Calculated properties

* Bi4As2Se3O in Cm: r²SCAN volume 27.5 Å3/atom
* RuCuAl2 in Cmme: r2SCAN+rVV10 (remark: doubtful: it includes the strain energy of another functional's geometry) enthalpy of formation -0.53 eV atom⁻¹
* W2MoS4Se2 in P-6m2: rVV10 lattice parameter a 3.255 angstrom, c 19.59 angstrom, theoretical density 6.926 g cm⁻³, mean NN distance 2.483 angstrom
* MgRhNiIn in F-43m: PBEsol volume 14.9 Å3/atom
* ScCu3 in Fm-3m: BEEF-vdW electronic density of states near the Fermi level (within about 0.2 eV) 0.693 states/eV per atom, mean magnitude of the group velocity on the Fermi surface 4.874 10⁵ m/s
* Ge2Te3 in P-31m: r2SCAN+rVV10 volume 29.5 Å3/atom
* PbSnZn2Te4 in C2/m: r²SCAN (remark: without LO-TO splitting) maximum zone-center phonon frequency (no LO-TO splitting) 128 cm^-1
* ZnCdO2 in P4/mmm: vdW-DF2 computed band gap 0.00 eV